Calculated properties

r2SCAN+rVV10 run on pseudomorphic Pt overlayer on V(100), 1 monolayer (remark: the slab's magnetism may be an artefact) finished: work function (WF) = 4.98 eV, minimum first-layer–substrate V distance = 2.55 Å, net atomic charge from Bader analysis, per first-layer atom = -0.84 e, abs(ms) per atom in the topmost layer, Hirshfeld partitioning = 0.00 μ_B, εd − EF (top layer) = -3.03 eV
r2SCAN+rVV10 run on initially bare NiSi(010) surface (Pnma, shortest axis b) at an adsorbed H coverage of 14.2 nm⁻², 1.13 nm² cell (remark: a rebuilt layer, which a real surface needn't reach; the starting surface has a lower form) finished: φ = 4.86 eV, change in work function from the unmodified surface = 0.08 eV
r2SCAN+rVV10 run on pseudomorphic W overlayer on Rh(100), 3 monolayers finished: work function (WF) = 5.05 eV, minimum first-layer–substrate Rh distance = 2.68 Å, net atomic charge from Bader analysis, per first-layer atom = 0.40 e, abs(ms) per atom in the topmost layer, Hirshfeld partitioning = 0.00 μ_B, εd − EF (top layer) = -0.11 eV
DFT-r2SCAN run on elemental ruthenium (Ru) (P63/mmc, hexagonal), free-standing (10-10) nanofilm (thickness 0.94 nm), 8 atomic layers, both faces Ru-terminated and cut 0.78 Å above the next layer (remark: this method missed its lab check on elements' work functions; magnetic here, unlike the bulk, perhaps spuriously) finished: WF = 4.71 eV
RPBE on rescaled r2SCAN geometries run on elemental rhodium (Rh) (Fm-3m, cubic), free-standing (111) nanofilm (thickness 1.76 nm), 8 atomic layers (remark: this method missed its lab check on elements' work functions; the relaxation wasn't fully converged) finished: WF = 4.97 eV
rev-vdW-DF2 run on adlayer of Cp on Si-terminated HfSi(210) (axes b < c < a), 1.07 nm² cell finished: work function Φ at 3.7 nm⁻² = 3.92 eV, mean net charge per adsorbate from Bader analysis, coverage 3.7 per nm² = -0.58 e
RPBE on rescaled r2SCAN geometries run on metallic silver (Ag) (Fm-3m, cubic), free-standing (111) nanofilm (thickness 1.42 nm), 6 atomic layers (remark: this method missed its lab check on elements' work functions) finished: WF = 4.22 eV
RPBE//r2SCAN+rVV10 run on initially bare Al(111), after adsorbing 1.2 I per nm², 0.83 nm² cell (remark: r2SCAN+rVV10 missed its lab check on level shifts) finished: φ = 4.26 eV, change in work function from the unmodified surface = 0.24 eV
rev-vdW-DF2 run on an adlayer of CH on Ni-terminated δ-Ni2Si(100) (axes b < a < c), 1.05 nm² cell (remark: the surface itself rearranges; at best metastable in rev-vdW-DF2) finished: work function Φ at 9.6 nm⁻² = 4.07 eV, mean net charge per adsorbate from Bader analysis, coverage 9.6 per nm² = -1.03 e
rev-vdW-DF2 run on adlayer of cod on Si-terminated IrSi(011) (axes b < a < c), 1.57 nm² cell, cod: 1,5-cyclooctadiene (remark: a forced packing, past saturation) finished: work function Φ at 4.4 nm⁻² = 4.06 eV, mean net charge per adsorbate from Bader analysis, coverage 4.4 per nm² = -0.70 e
DFT-r2SCAN run on Ir (Fm-3m), free-standing 0.67 nm thick (111) film, 3 atomic layers, with 7.8 N atoms/nm² adsorbed in an ordered layer on the top face (remark: this method missed its lab check on elements' work functions; the adsorbed layer is unstable against desorbing as molecules) finished: average work function of the top and bottom surfaces = 5.90 eV
DFT-r2SCAN run on elemental tantalum (Ta) (Im-3m, cubic), free-standing (110) nanofilm (thickness 1.87 nm), 8 atomic layers (remark: this method missed its lab check on elements' work functions) finished: WF = 4.83 eV
DFT-r2SCAN run on niobium monoarsenide (NbAs) (I41md, tetragonal), free-standing (100) nanofilm (thickness 1.21 nm), 7 atomic layers (remark: this method missed its lab check on elements' work functions; magnetic here, unlike the bulk, perhaps spuriously) finished: WF = 4.65 eV
r2SCAN+rVV10 run on pseudomorphic Fe on Cu(110), 1 monolayer finished: work function (WF) = 3.90 eV, minimum first-layer–substrate Cu distance = 2.47 Å, net atomic charge from Bader analysis, per first-layer atom = 0.28 e, abs(ms) per atom in the topmost layer, Hirshfeld partitioning = 3.24 μ_B, εd − EF (top layer) = -1.62 eV
rev-vdW-DF2//r2SCAN+rVV10 run on initially clean (100) surface of TiN after 5.6 N per nm² have each been replaced by 3 Cl, 0.71 nm² cell (remark: a rebuilt layer, which a real surface needn't reach) finished: φ = 5.55 eV, change in work function from the unmodified surface = 2.36 eV
r2SCAN+rVV10 run on pseudomorphic Ir on clean TaC(100), 2 monolayers finished: work function (WF) = 5.69 eV, minimum first-layer–substrate C distance = 2.00 Å, net atomic charge from Bader analysis, per first-layer atom = -0.08 e, abs(ms) per atom in the topmost layer, Hirshfeld partitioning = 0.00 μ_B, εd − EF (top layer) = -1.94 eV